DFT results

crystal; system; method; remark; result
O vacancy near the interface of HfO2/SiO2 on Si(001); 0.8 Å into the amorphous SiO2 from interface 3, the second interface of SiO2 with HfO2, at a site bonded to 2 Hf + 1 Si, Fermi level at the VBM of Si, against O2 molecules; HISS; "one site in one model; the defect moves or rebonds away from this site; not converged with the cell's size; not checked against measurements"; formation energy (charge 0) 5.59 eV
near-interface O interstitial at Al2SiO5 on GaN(0001); 3.1 Å into the amorphous Al2SiO5 from interface 2, the N face, (000-1), of GaN against Al2SiO5, bonded to 1 Al + 1 O at charge +1, bonded to 1 Al + 1 Si at charge -2, Fermi level at the VBM of GaN, against O2 molecules; HSE; "one site in one model; includes a wider rearrangement of the stack; the defect moves or rebonds away from this site; not checked against measurements"; formation energy (charge -2) 4.63 eV
HCOO on Mo(321) precovered with 1.2 ethylbenzene molecules per nm²; 1.67 nm² cell, PhEt: ethylbenzene; RPBE//rev-vdW-DF2; the same calculation in rev-vdW-DF2 missed its lab check on clean surfaces; formation energy (against H2O(g), CH4(g) and H2(g)) 0.29 eV
SiClF adsorbed on Si-terminated ZrSi2(021) (axes c < a < b); -; rev-vdW-DF2; this method missed its lab check; formation energy (against HF(g), SiH4(g), HCl(g) and H2(g)) -2.87 eV
molecular O2 at an interstitial site in a-Ga-Zn-O (Ga:Zn atomic ratio 1:1); mean over sites beside voids, Fermi level at the conduction band minimum, against O2 gas; HISS; "a learned potential made the glass; not checked against measurements, and a related check on crystals missed; without dispersion"; "formation energy (charge 0) 0.89 eV; formation energy (charge -1) -0.50 eV; formation energy (charge -2) -1.84 eV"
OOH on (111)-oriented rhodium with a preadsorbed MeCp density of 1.9 × 10¹⁴ cm⁻²; 1.57 nm² cell; optB88-vdW//rev-vdW-DF2; "the same calculation in rev-vdW-DF2 missed its lab check on clean surfaces; an adsorbed state may be short-lived"; formation energy (against H2O(g) and H2(g)) 2.72 eV
O_i near the a-SiO2/a-InGaZnO4 interface; 1.8 Å into the amorphous SiO2 from interface 1, bonded to 2 Si at charge +2, bonded to 2 Si at charge -2, Fermi level at the VBM of amorphous InGaZnO4, against O2 molecules; HISS; "one site in one model; not checked against measurements"; "formation energy (charge 0) 1.56 eV; formation energy (charge -1) 4.33 eV; formation energy (charge -2) 7.04 eV"
interstitial H near the interface of amorphous Al2O3 on bixbyite In2O3(001); 2.6 Å into the bixbyite In2O3 from interface 2, bonded to 1 O at charge +1, bonded to 1 In at charge -1, Fermi level at the VBM of bixbyite In2O3, against H2 molecules; HSE; "one site in one model; not checked against measurements"; "formation energy (charge +1) -2.78 eV; formation energy (charge 0) 2.65 eV; formation energy (charge -1) 4.83 eV"
interstitial hydrogen near the interface of amorphous SiO2 on (010) β-Ga2O3; 5.3 Å into the β-Ga2O3 from interface 2, bonded to 1 O at charge +1, bonded to 1 O at charge -1, Fermi level at the VBM of β-Ga2O3, against H2 molecules; HISS; "one site in one model; not checked against measurements"; formation energy (charge +1) -3.69 eV
As vacancy near the interface of pseudomorphic In0.5Ga0.5P on GaAs(001); 7.7 Å into the GaAs from interface 1, at a site bonded to 4 Ga, Fermi level at the VBM of GaAs, against grey As; HSE; "one site in one model; the defect moves or rebonds away from this site; not converged with the cell's size; not checked against measurements"; "formation energy (charge -2) 5.56 eV; formation energy (charge -3) 6.28 eV"
F_O in amorphous Ga-Zn oxide (Ga:Zn = 1:2); at an O site originally bonded to Ga at 1.85 Å, Zn at 2.01 Å, Zn at 2.01 Å, Zn at 2.10 Å, Fermi level at the conduction band minimum, against ½F2 and ½O2; r²SCAN; "a learned potential made the glass; not checked against measurements; one site in one model; may include the glass's own relaxation"; "formation energy (charge +1) -0.39 eV; formation energy (charge -1) 0.16 eV"
Al(CH3)I* on Al/Cu-terminated θ-CuAl2(101); -; rev-vdW-DF2; this method missed its lab check; formation energy (against Al(s), CH4(g), HI(g) and H2(g)) -1.39 eV
Hf(N(CH3)2)3(NH3)Cp adsorbed on Hf/N-terminated HfN(100); -; rev-vdW-DF2; "this method missed its lab check; some starts fell apart, so it may be short-lived"; formation energy (against Hf(s), CH4(g), NH3(g) and H2(g)) 6.19 eV
Mo(PF3) adsorbed on the Mo/N-terminated (001) surface of β-Mo2N; -; rev-vdW-DF2; this method missed its lab check; formation energy (against Mo(s), HF(g), PH3(g) and H2(g)) -1.11 eV
Cl on O's site in amorphous Ga-Zn oxide (Ga:Zn = 2:1); at an O site originally bonded to Ga at 1.83 Å, Ga at 1.84 Å, Zn at 2.02 Å, Fermi level at the conduction band minimum, against ½Cl2 and ½O2; r²SCAN; "a learned potential made the glass; not checked against measurements; one site in one model; includes a lasting rearrangement of the glass"; "formation energy (charge +1) 1.71 eV; formation energy (charge -1) 2.56 eV"
C_i near the a-Al2O3/a-InGaZn4O7 interface; 3.5 Å into the amorphous InGaZn4O7 from interface 2, bonded to 3 O at charge +4, bonded to 1 In + 2 O at charge +2, Fermi level at the VBM of amorphous InGaZn4O7, against graphite; HISS; "one site in one model; includes a wider rearrangement of the stack; not checked against measurements"; "formation energy (charge +3) -5.06 eV; formation energy (charge +2) -4.02 eV"
a-InGaZnO (In:Ga:Zn = 3:1:1) with one O atom replaced by F; at an O site originally bonded to Ga at 1.87 Å, In at 2.18 Å, In at 2.25 Å, In at 2.30 Å, Fermi level at the conduction band minimum, against ½F2 and ½O2; HSE; "a learned potential made the glass; not checked against measurements; one site in one model"; formation energy (charge +1) -0.80 eV
interstitial H near the interface of Si3N4 on the polar faces of GaN; 5.0 Å into the amorphous Si3N4 from interface 1, the Ga face, (0001), of GaN against Si3N4, bonded to 1 N at charge +1, bonded to 1 Si at charge -1, Fermi level at the VBM of GaN, against H2 molecules; HISS; "one site in one model; its depth differs with its charge; not checked against measurements"; formation energy (charge +1) -3.10 eV
atomic hydrogen on the nickel/silicon-terminated NiSi(111) surface precovered with chlorine at 6.9 atoms/nm²; 1.16 nm² cell; r2SCAN+rVV10//rev-vdW-DF2; "the same calculation in rev-vdW-DF2 missed its lab check on clean surfaces; the layer rearranges into a higher form than its reference, and a lower one may exist"; "formation energy (against H2(g)) -0.07 eV; change in adsorption energy from the clean surface (positive if weaker) 0.67 eV"
V_O in a-In-Sc-O (In:Sc = 5:1); mean over sites, Fermi level at the conduction band minimum, against ½O2; DD-PBE0; "a learned potential made the glass; not checked against measurements"; formation energy (charge +2) 3.30 eV
extra hydrogen atom in an interstitial position near the boundary between SiO2 (amorphous) and MoS2 (monolayer); 0.4 Å into the monolayer MoS2 from interface 1, bonded to 1 O at charge +1, bonded to 1 S at charge -1, Fermi level at the VBM of monolayer MoS2, against H2 molecules; HISS; "one site in one model; not checked against measurements"; "formation energy (charge 0) 1.48 eV; formation energy (charge -1) 3.37 eV"
atomic C adsorbed on Al/Ru-terminated RuAl(110); -; r2SCAN+rVV10//rev-vdW-DF2; "the same calculation in rev-vdW-DF2 missed its lab check; the slab's lower magnetic state isn't used"; formation energy (against CH4(g) and H2(g)) 1.28 eV
SiH3SiH2SiH2_ad on the CoSi(100) facet terminated by both Co and Si and already bearing PF3 at a surface density of 4.3 nm⁻²; 1.17 nm² cell; RPBE//rev-vdW-DF2; "the same calculation in rev-vdW-DF2 missed its lab check on clean surfaces; an adsorbed state may be short-lived"; formation energy (against SiH4(g) and H2(g)) 0.49 eV
CH3CH(CH3)NC(CH)NCH(CH3)CH3 adsorbed on Co/Si-terminated CoSi2(110); -; RPBE//rev-vdW-DF2; the same calculation in rev-vdW-DF2 missed its lab check; formation energy (against CH4(g), NH3(g) and H2(g)) 9.61 eV
SiH3 adsorbed on Si-terminated MnP-structured RhSi(011) (b < a < c) precovered with 20.2 Rh nm⁻²; 1.58 nm² cell; RPBE//rev-vdW-DF2; the same calculation in rev-vdW-DF2 missed its lab check on clean surfaces; formation energy (against SiH4(g) and H2(g)) -2.02 eV
CH3CH2O on iridium(111) with a Me-amd precoverage of 2.5 per nm²; 1.61 nm² cell, Me-amd: N,N'-dimethylacetamidinate; r2SCAN+rVV10//rev-vdW-DF2; the same calculation in rev-vdW-DF2 missed its lab check on clean surfaces; formation energy (against CH4(g), H2O(g) and H2(g)) 1.61 eV
O_i near the a-HfO2/a-In2O3 interface; 1.7 Å into the amorphous HfO2 from interface 2, bonded to 2 In + 1 O at charge +2, bonded to 2 Hf + 1 In at charge -2, Fermi level at the VBM of amorphous In2O3, against O2 molecules; r²SCAN; "one site in one model; not converged with the cell's size; its depth differs with its charge; not checked against measurements"; formation energy (charge +2) -0.83 eV
Ge on Si's site near the interface of SiO2 on Si0.75Ge0.25(110) strained to Si; 0.6 Å into the amorphous SiO2 from interface 1, at a site bonded to 4 O, Fermi level at the VBM of Si0.75Ge0.25, against Ge and Si; r²SCAN; "one site in one model; not checked against measurements"; formation energy (charge 0) 3.10 eV
Hf(N(CH3)2)3Cp adsorbed on Si-terminated HfSi(210) (axes b < c < a); -; RPBE//rev-vdW-DF2; the same calculation in rev-vdW-DF2 missed its lab check; "formation energy (against Hf(N(CH3)2)3Cp(g)) 0.55 eV; formation energy (against Hf(s), CH4(g), NH3(g) and H2(g)) 11.95 eV"
an O vacancy holding one H in amorphous Ga-Sn oxide (Ga:Sn = 1:1); mean over sites, Fermi level at the conduction band minimum, against ½O2 and ½H2; DD-PBE0; "a learned potential made the glass; not checked against measurements"; formation energy (charge +1) 3.71 eV
SiH2I on NbSi2(10-12) with Si termination and an Br precoverage of 6.5 per nm²; 1.53 nm² cell; RPBE//rev-vdW-DF2; "the same calculation in rev-vdW-DF2 missed its lab check on clean surfaces; the surface itself rearranges; the layer rearranges into a higher form than its reference, and a lower one may exist"; formation energy (against SiH4(g), HI(g) and H2(g)) 0.36 eV
near-interface O interstitial in the o-HfO2(100)/a-SiO2 stack; 0.1 Å into the orthorhombic HfO2 from interface 1, bonded to 4 Hf at charge +1, bonded to 3 Hf at charge -2, Fermi level at the VBM of orthorhombic HfO2, against O2 molecules; r²SCAN; "one site in one model; the defect moves or rebonds away from this site; not checked against measurements"; "formation energy (charge +1) 0.13 eV; formation energy (charge 0) 0.95 eV"